Computed values

r2SCAN run on cubic HfO2 in Fm-3m (remark: doubtful: two programs disagree under PBEsol) finished: elastic stiffness coefficient c11 = 618.1 GPa
PBE run on In5GaP2Sb4 in Cm, +2% biaxial strain in the (001) plane finished: mean atomic volume = 33 Å³/atom
PBEsol run on β-silicon nitride, +2.4% strain applied along the [11-20] axis finished: lattice constant c = 2.904 angstrom, calculated density = 3.142 g/cm3, average distance from each atom to its closest neighbor = 1.741 angstrom, d_min(N–first shell) = 1.737 angstrom, longest N bond length in the first coordination shell = 1.755 angstrom, mean ε_trans = -0.654 %; vs experiment: unstrained Si3N4 (β, P63/m): a = 7.607, c = 2.91 Å (ceramic, sintered with BeO addition, X-ray diffraction); unstrained Si3N4 (β, hexagonal, P63/m): density 3.19 g/cm³ (theoretical density)
r²SCAN+D3(BJ) run on tetragonal hydrogen in #139 (remark: doubtful: it relaxed to a cell whose proportions differ from the given one's by over 8%) finished: calculated minimum vertical band gap = 9.924 eV; vs experiment: H2 (solid, P63/mmc): optical gap 10.9 eV (electronic excitation threshold at zero pressure)
PBEsol run on tetragonal ordered Ta0.5Nb0.5Al3 in #123, +1% (001) biaxial strain finished: lattice strain Δd/d0 of the (001) planes = -0.375 %
r2SCAN run on orthorhombic Al2LuO6Y in #44 (remark: doubtful) finished: hole effective mass (harmonic mean over directions) = 1.072 m₀
PBEsol run on cubic BaZrO3 in Pm-3m, at 8 GPa, started as Amm2 finished: calculated density = 6.524 g/cm3, average distance from each atom to its closest neighbor = 2.235 angstrom, d_min(Zr–any atom) = 2.064 angstrom; vs experiment: BaZrO3 (perovskite type, Pm-3m) at ambient pressure: density 6.232 g/cm³ (X-ray cell volume)
optB88-vdW run on NaAuBr2 in R-3m finished: calculated band gap Eg = 0.8 eV